First-principles data

HSE06 on r²SCAN geometries predicts that an In atom (neighbours O at 2.07, 2.16, 2.19, 2.25 and 2.32 Å; nearest metal Ga at 2.97 Å; 2.25 Å from the defect) at an O vacancy holding one H (charge 0; as H on metal; the missing O was bonded to 2 In and 2 Zn; nearest metals In at 1.9 Å, Zn at 2.2 Å, In at 2.3 Å, Zn at 2.3 Å and In at 3.3 Å) in amorphous In-Ga-Zn oxide (In:Ga:Zn = 4:2:3) (remark: a learned potential made the glass; this form is never the stable one in HSE06) has a s-projected atomic spin population (PAW sphere) of 0.038 electrons, a p-orbital spin population in the atom's PAW sphere of 0.032 electrons and a d-orbital spin population in the atom's PAW sphere of 0.008 electrons.
RPBE//rev-vdW-DF2 predicts that the decomposition of MoF5* to MoF4* + F* over silicon-terminated tetragonal MoSi2(112) with preadsorbed chlorine (6.5 atoms/nm²) (1.24 nm² cell) (remark: the surface itself rearranges; the layer rearranges into a higher form than its reference, and a lower one may exist; may include a further rebuilding of the surface; it binds differently on the clean surface) has a change in apparent activation energy relative to the clean surface, both measured from the gas phase of 2.82 eV.
rev-vdW-DF2 gives Cu(CH3) on θ-CuAl2(101), Al/Cu termination a nearest surface Al distance from adsorbate Cu of 2.40 Å, a minimum Cu(ads)-Cu(surf) bond distance of 2.53 Å, a nearest surface Al distance from adsorbate C of 2.07 Å, a Cu–C bond length in the adsorbate of 2.29 Å and a longest C–H bond in the adsorbed species of 1.12 Å.
RPBE//rev-vdW-DF2 gives MoO2Br2* scission to MoO2Br* + Br* on Si-terminated Mo3Si (110) precovered by 7.4 Br nm⁻² (1.35 nm² cell) (remark: only an estimate, as no saddle converged; it binds differently on the clean surface) a change in apparent activation energy relative to the clean surface, both measured from the gas phase of 4.93 eV.
ωB97M-V//ωB97X-D3(BJ) predicts that the gas-phase dissociation Pt(OH)(Me-amd)⁻ (rearranged) → Pt(Me-amd) + OH⁻ (Me-amd: N,N'-dimethylacetamidinato) (remark: not checked against measurements) has a ΔE of dissociation at 0 K of 4.13 eV.
binary-encounter-Bethe (BEB) theory on G0W0 levels//ωB97X-D3(BJ) predicts that gaseous PdCl2(PMe3) (name: dichloro(trimethylphosphine)palladium) (remark: not checked against measurements) has a 70 eV total electron ionisation (EI) cross-section of 26.6 Å², a 100 eV total electron ionisation (EI) cross-section of 25.7 Å², a 200 eV total electron ionisation (EI) cross-section of 20.2 Å², a 500 eV total electron ionisation (EI) cross-section of 11.8 Å² and a 1000 eV total electron ionisation (EI) cross-section of 7.14 Å².
r²SCAN ΔSCF gives Li on Ga's site next to Li on Ga's site in β-Ga2O3 in C2/m (charge 0, on the Ga site with 4 O at 1.84 to 1.87 Å, atom: Li with 4 O at 1.85 to 2.05 Å, part of the defect) (remark: such values missed their lab check, which had only other elements) a Li 1s core-level binding energy shift relative to substitutional Li on the Ga site in charge state -2 of 1.22 eV, a Li 1s initial-state CLS vs. Li_Ga (q = -2) of 1.27 eV and a core-hole screening contribution to the Li 1s binding-energy shift with respect to substitutional Li_Ga with charge -2 of -0.05 eV.
PBEsol gives the band of the antisymmetric Si-N stretch of N bonded to two C and Si (mixed with the symmetric N-C stretch of CH3 bonded to N; one mode per cell) at the reacting site after the step O-SiMe3* + SiH(NMe2)3 → O-SiH(NMe2)2* + SiMe3(NMe2) (earlier: SiMe3(NMe2) binds at O-H and loses NMe2 as HNMe2) on α-cristobalite SiO2(101) with a single-silanol density of 4.9 nm⁻² (1.6 nm² cell) (remark: the product may have lower forms) an average length of the stretching bonds of 1.731 Å.
TASK predicts that a C vacancy near the SiO2/4H-SiC(1-100) interface (2.1 Å into the 4H-SiC from interface 2, at a site bonded to 4 Si) (remark: one site in one model; shallow levels aren't counted; the defect moves or rebonds away from this site) has a favoured charge state with the Fermi energy at the 4H-SiC VBM of 2 e and a defect charge state with the Fermi level at the conduction band edge of 4H-SiC of -2 e.
ωB97M-V/SMD//B3LYP-D4 predicts that the OH⁻-induced splitting of the Si–N bond of the water-solvated silicon nitride cluster SiF3-NHSiH3 (no further explicit waters, etchant at 1 mol/L, associative path) (remark: this method missed its lab check; with so few waters the barrier may be far off; ωB97M-V's Si-N barriers are far below those from measured etch rates) has a ΔG‡ component at 25 °C from the electronic energy in vacuum of 138.3 kJ/mol, a continuum solvation contribution to the Gibbs energy of activation at 25 °C of -7.2 kJ/mol, a ΔZPE term of the free-energy barrier ΔG‡ at 25 °C of -12.6 kJ/mol, a thermal enthalpy term in the activation free energy at 25 °C of -0.3 kJ/mol and a contribution of the entropy of activation to ΔG‡ at 25 °C (−TΔS‡) of -0.4 kJ/mol.
optB88-vdW//rev-vdW-DF2 predicts that the reaction Pt(MeCp)(CH3)3(g) + CH3CH(CH3)OH(g) → Pt(s) + cyclo[C(CH2)CHCHCHCH](g) + CH3C(CH3)O(g) + 3 CH4(g) (remark: this method missed its lab check, putting depositions too far uphill) has a ΔE_el for the reaction of -1.28 eV, a Gibbs free energy change at 200 °C for gaseous reactants and products each at 1 bar of -3.44 eV, a Gibbs free energy change at 300 °C for gaseous reactants and products each at 1 bar of -3.84 eV and a Gibbs free energy change at 400 °C for gaseous reactants and products each at 1 bar of -4.23 eV.
PBEsol on r²SCAN geometries gives vacancy-mediated migration of Cr in pentatitanium trisilicide in P6_3/mcm, #193 (on Ti's site, paired with a vacancy of Ti, rich limits set by the pure elements or spontaneous vacancies, ignoring other compounds) (remark: the same calculation in r2SCAN missed its lab check; diffusion in real samples may be far faster) a diffusion activation energy at the equilibrium vacancy concentration under Ti-rich conditions of 6.06 eV and a diffusion activation energy at the equilibrium vacancy concentration under Si-rich conditions of 4.72 eV.
r²SCAN on r²SCAN+rVV10 geometries predicts that a C atom (bonded to 2 F and C, and to O of the surface) of intact adsorbed hexafluorobutadiene on clean m-ZrO2(-111) (coverage 0.75 per nm²) (remark: at best metastable, as a reacted form is lower) has a ground-state Bader charge of C of 1.74 e, a Bader charge of C with the core hole (hole charge included) of 0.67 e and a ΔN_Bader of the adsorbate (core-hole state minus ground state, overestimates charge transfer) of 0.82.
HSE06 on r²SCAN geometries predicts that an O atom (bonded to 2 In and 2 Ga; 2.71 Å from the defect) at an O vacancy holding one H (charge +1; as H on metal; the missing O was bonded to 3 In and 1 Ga; nearest metals Ga at 1.9 Å, In at 2.2 Å, In at 2.3 Å, In at 2.7 Å and Zn at 3.0 Å) in amorphous indium gallium zinc oxide with an atomic ratio of In:Ga:Zn = 3:1:2 (remark: such values missed their lab check; a learned potential made the glass) has a ¹⁷O QCC (C_Q) of 2.54 MHz.
HSE06 predicts that the complex formed by a substitutional Se impurity and an interstitial F atom in diamond cubic elemental silicon in Fd-3m, #227 (in its lowest form at each charge) has a formation energy change ΔE_form of the defect in charge state 0 for a -1.5% hydrostatic change in cell volume of 135 meV, a formation energy change ΔE_form of the defect in charge state 0 for a +1.5% hydrostatic change in cell volume of -136 meV and a formation enthalpy change of the defect in charge state 0 with uniaxial loading along [110] to -1% strain, preferred orientation of -15 meV.
ωB97M-V//r²SCAN+rVV10 gives the reaction Hf* + 4 F* + 3 Ga(NMe2)3(g) → Hf vacancy + HfF(NMe2)3(g) + 3 GaF(NMe2)2(g) at a top Hf atom (originally bonded to 6 F; already out on the surface, 6.3 Å from its lattice site) on fluorinated monoclinic HfO2(-111) surface at a F coverage of 18.3 nm⁻² (in a rebuilt form of the surface, 1.31 nm² cell) (remark: r2SCAN+rVV10 missed its lab check on which materials etch; the last uptake includes an O atom's return to its site; the surface has many rebuilt forms, and lower ones may exist; the surface is metastable, as it has a lower form) a ΔE_overall per atom removed of 3.93 eV.